Computed values

crystal	symmetry	system	theory	remark	result	experimental value
MnGaSi	Pnma	-	DFT-PBEsol	-	lowest zone-centre optic mode frequency (negative when imaginary) 139.1 cm-1	-
RbCuC2	P42/mmc	-	DFT-PBEsol	-	K0 31 GPa	-
BaIn2O4	R-3m	-	SCAN+rVV10	doubtful	directionally averaged hole effective mass (harmonic mean) 2.643 m0	-
ordered Ba0.5Ca0.5ZrO3	Amm2	at the lattice parameters of BaCaTi2O6	DFT-r2SCAN	-	mean distance to the closest neighbouring atom 2.059 Å; ⟨dNN⟩ (Zr site, 6-fold coordination) 1.980 Å	-
Mg4LaAl3	P4/mmm	at the lattice parameters of Mg4LaGa3	DFT-HSE06	-	computed band-gap energy 0.0 eV	-
BaAg2AlSe4	I-42m	-	DFT (LDA)	doubtful: it includes the strain energy of another functional's geometry	formation energy from the elements -0.8 eV atom⁻¹	-
Ti3MoPd2	P-3m1	-	DFT-PBEsol	-	N(E) within ~0.4 eV of EF 0.993 states/eV per atom	-
TiMo4Ge3	I4/mmm	-	PET-OMat-S (machine-learned potential)	-	K0 176 GPa	-
SrPdNiAl5	Imm2	-	vdW-DF2	-	N(E) within ~0.2 eV of EF 0.328 states/eV per atom	-
LaMnSbO6	P312	at 3 GPa	DFT-r2SCAN	-	max. atomic spin moment ms 2.632 μB; element-resolved orbital moment for the most magnetic element -0.018 μB	-
Cd6STe5	P3m1	-	DFT-PBEsol	-	lowest zone-centre optic mode frequency (negative when imaginary) 20.70 cm-1; absorption edge at α = 10 μm⁻¹ 2.261 eV; reflectivity R(λ = 589 nm) 28.53 %; index of refraction at 589 nm 3.246; absorption index k at 589 nm 0.372; index of refraction at 193 nm 1.417	-
Hf3Ni	I4/mmm	-	DFT-PBEsol	-	volume 18 A^3/atom	-
AgGa2PSe2	I-4m2	(001) biaxial strain, ε = -0.5%	DFT-HSE06	-	lattice constant a 3.901 Å; cell parameter along the c axis 18.38 Å; density 5.180 g/cm3; mean distance to the closest neighbouring atom 2.437 Å; shortest P–neighbor distance in the first coordination shell 2.369 Å; longest center-to-vertex distance in the P coordination polyhedron 2.369 Å	-
VMo2S4	C2/m	+2.4% uniaxial strain along [001], other dimensions held	DFT-r2SCAN	-	total magnetic moment per atom 0.4 μB/atom	-
PtAg15	P-6m2	-	EAM (force field)	-	Hill shear modulus 32.26 GPa; Young's modulus (Voigt–Reuss–Hill average) 87.43 GPa; elastic stiffness coefficient c11 151.8 GPa; elastic stiffness coefficient c12 86.92 GPa; elastic stiffness coefficient c13 62.35 GPa; elastic stiffness coefficient c33 178.5 GPa	-
PbVS3	Cmc21	-	DFT-r2SCAN	doubtful	directionally averaged hole effective mass (harmonic mean) 3.486 m0	-
As4Te3	R-3m	+1.6% biaxial strain in the (0001) plane, other dimensions held	DFT (LDA)	-	N(E) within ~0.2 eV of EF 0.058 states/eV per atom	-
TaNi7	P-6m2	-	MACE-MPA-0 (machine-learned potential)	-	elastic stiffness coefficient c44 64.17 GPa; VRH Poisson's ratio 0.338; speed of sound (longitudinal, polycrystalline) 5.371 km s⁻¹; polycrystalline shear wave velocity 2.657 km s⁻¹; θD from elastic constants 391.4 K	-
ε-Ni3N	-	+1% uniaxial strain parallel to [1-100]	OFR2	-	N(E) within ~0.2 eV of EF 0.602 states/eV per atom	-
MgTi3Fe8	R3m	-	EAM (force field)	-	Hill shear modulus 79.83 GPa; Young's modulus (Voigt–Reuss–Hill average) 207.7 GPa; elastic stiffness coefficient c11 285.5 GPa; elastic stiffness coefficient c12 122.3 GPa; elastic stiffness coefficient c13 115.8 GPa; elastic stiffness coefficient c33 288.0 GPa	-
Al2TeS4	C2/m	-	r2SCAN+D3(BJ)	-	K0 22 GPa	-
Pd3Ni3Ge2Si2	Cm	-	DFT-r2SCAN	-	⟨dNN⟩ (Pd site, 11-fold coordination) 2.728 Å	-
Sr3RuFe2S9	P-3m1	-	DFT-HSE06	doubtful	computed band-gap energy 0.0 eV	-
CsKS	Pnma	-	SCAN	-	formation energy from the elements -1.3 eV atom⁻¹	-
LaPdCuZn	R3m	-	DFT-HSE06	without LO-TO splitting	ω_max(Γ) 187 cm-1	-
ZnSnCl6	R-3	-	DFT-HSE06	-	volume 24 A^3/atom	-
C6H4ClNO2	P-1	-	DFT (LDA)	-	directionally averaged hole effective mass (harmonic mean) 2.257 m0	-
Hf	Im-3m	-	CHGNet 0.3.0 (machine-learned potential)	doubtful: the cell is unstable against strain in DFT	K0 110 GPa	Hf (phase not stated): bulk modulus 109 GPa (measurement temperature between 1 and 300 K)
AlSbO4	Cmcm	-	DFT-r2SCAN	-	formation energy from the elements -2.1 eV atom⁻¹	-
NbMo3Se6Te2	P3m1	at 2 GPa	TM	-	computed band-gap energy 0.0 eV	-
Au	Fm-3m	+2.4% uniaxial strain parallel to [110]	DFT-r2SCAN	doubtful: the k-mesh, or the interpolation on it, may be too coarse	mean distance to the closest neighbouring atom 2.902 Å; shortest Au–neighbor distance in the first coordination shell 2.902 Å; average transverse strain -1.208 %	-
InGaWO6	P-31c	-	DFT-PBEsol	-	volume 11 A^3/atom	-